Computed values

Crystal; Space group; Case; Functional; Remark; Result; measured
Tl3Fr2I5; C2/m; -; PET-MAD-S 1.6 (machine-learned potential); without LO-TO splitting; top zone-centre optical mode 73 1/cm; -
Ti2W2CoPt3Si8; C2/m; -; r2SCAN meta-GGA; -; "average bond length from Pt to its 6 closest atoms 2.514 Å; average bond length from Co to its 6 closest atoms 2.353 Å"; -
RuV7; Im-3m; neutral ruthenium-on-vanadium antisite defect (next to 2 Ru and 6 V), supercell size: 32 atoms, chemical potential limit: Ru-rich; DFT (PBEsol); -; energy of formation -0.91 eV; -
Ir3RhAl4; I4/mmm; Zn substituting for Al, 1 in 16; r2SCAN+SOC; doubtful: it includes the strain energy of another functional's geometry; substitution energy E_sub 0.91 eV; -
MoAg2Br6; -; neutral molybdenum-on-silver antisite defect in a sheet, 36-atom supercell; r2SCAN meta-GGA; -; "electronic DOS in a window of about ±0.4 eV centered on the Fermi energy 0.466 states/eV per atom; spin polarization near EF 70.78 %; net spin magnetic moment per cell 13 Bohr magnetons; highest spin moment of any atom 2.427 Bohr magnetons"; -
RhLiRb2H6(11-20) surface; P-3m1; film thickness 8.9 Å; PET-OMat-S (machine-learned potential); -; surface energy γ 0.30 J m⁻²; -
Bi4AgPd3Sr2; P-4m2; neutral silver self-interstitial, 30-atom supercell; r2SCAN meta-GGA; -; electronic DOS in a window of about ±0.4 eV centered on the Fermi energy 0.395 states/eV per atom; -
Co5Fe2Ge(100) surface; Pbam; film thickness 7.3 Å; HSE06 hybrid DFT; -; calculated band gap 0.00 eV; -
LaNiGa3; I4mm; Y substituting for La, 1 in 5; r2SCAN+SOC; -; electronic DOS in a window of about ±0.4 eV centered on the Fermi energy 0.452 states/eV per atom; -
Pb3ZnLa5; P6_3/mcm; -; r2SCAN meta-GGA; -; formation enthalpy -0.69 eV/atom; -
Mo2Ti2CN; Imm2; -; PET-MAD-S 1.6 (machine-learned potential); -; lowest ω_opt(Γ) (< 0 if imaginary) 178.7 1/cm; -
InBiTe; Pnma; (010) surface, 6.7 Å film; HISS; -; calculated band gap 0.88 eV; -
CsRbLi2Cd2Te4; C222; -; DFT (PBEsol); -; bulk modulus 20 GPa; -
CaSc2Zn9; C2/m; (100) surface, 4.3 Å film; HSE06 hybrid DFT; -; electronic DOS in a window of about ±0.2 eV centered on the Fermi energy 0.640 states/eV per atom; -
CoCeGe3; -; thin (100)-oriented layer, roughly 11 Å in thickness, outermost Ce sites occupied by Y; SOGGA; -; highest spin moment of any atom 0.264 Bohr magnetons; -
Ag2SiSe3; Cmc2_1; -; r2SCAN meta-GGA; -; hole effective mass mh* harmonically averaged over directions 0.751 m₀; -
Cu2Pt9Cr; P4/mmm; -; DFT (PBEsol); -; "a 3.848 Å; lattice constant c 11.54 Å"; -
Zr2Ni12Si7; P-3; Cu substituting for Si (6-fold site), 1 in 14; HSE06 hybrid DFT; -; substitution energy E_sub 1.65 eV; -
Zn9Pt2Sc3; C2/m; -; r2SCAN meta-GGA; -; electronic DOS in a window of about ±0.4 eV centered on the Fermi energy 0.448 states/eV per atom; -
P-AlTi3C; -; gallium-for-titanium substitution, 1/24 substitution; HSE06 hybrid DFT; -; electronic DOS in a window of about ±0.4 eV centered on the Fermi energy 0.447 states/eV per atom; -
ordered In0.125Ga0.375Al0.5Sb0.875As0.125; P1; -; DFT-LDA; doubtful: it includes the strain energy of another functional's geometry; formation enthalpy -0.15 eV/atom; -
ThNF; R-3m; (10-10) surface, 4.6 Å film; DFT (PBEsol); -; E_vac − E_CBM 2.70 eV; -
ordered Ta0.75Nb0.25W; Pmmm; neutral tantalum vacancy defect (site 2 of 2), 32-atom supercell; r2SCAN meta-GGA; -; "mean outward relaxation of the nearest neighbours around the defect -0.069 Å; max. displacement of host atoms 0.075 Å"; -
Zn2SnCdTe4(100) surface; C2/m; film thickness 20.5 Å; DFT (PBEsol); -; electronic DOS in a window of about ±0.2 eV centered on the Fermi energy 0.148 states/eV per atom; -
WNiP2; P6_3/mmc; -; r2SCAN+rVV10; -; electronic DOS in a window of about ±0.2 eV centered on the Fermi energy 0.249 states/eV per atom; -
Co3FeSc2; P6_3/mmc; -; PET-OMat-S (machine-learned potential); -; bulk modulus 106 GPa; -
In2AlNP2; Imm2; (100) surface, 9.4 Å film; r2SCAN meta-GGA; -; E_vac − E_CBM 4.18 eV; -
Ga4Se3S; C2/m; neutral Se-on-S antisite, 32-atom cell, from the pure elements; r2SCAN+D3(BJ); -; energy of formation 0.28 eV; -
AuLaSi; P6_3/mmc; -; DFT (PBEsol); -; "elastic stiffness c33 102.8 GPa; elastic stiffness c44 42.85 GPa; polycrystalline Poisson's ratio ν (Hill average) 0.307"; -
Ni3Mg2Si; R-3m; neutral silicon-on-nickel antisite defect, 24-atom supercell; rev-vdW-DF2; -; electronic DOS in a window of about ±0.4 eV centered on the Fermi energy 0.448 states/eV per atom; -
Tl2Cu2SnSe4; Fmm2; neutral Se vacancy (site 1 of 2), 36-atom cell, from the pure elements; DFT (PBEsol); -; energy of formation 0.88 eV; -
MgBi2O6; P42/mnm; Hf substituting for Bi, 1 in 8; TM; -; "calculated largest energy gap near the Fermi level 0.211 eV; calculated HOMO-LUMO energy gap ΔEHL 0.000 eV"; undoped MgBi2O6 (P42/mnm): optical gap = 1.61 eV (diffuse reflectance)